First-principles data

DFT-PBE run on Ti3SnS8 (space group P-4m2, #115), at 10 GPa finished: dilatation ΔV/V = -10.10 %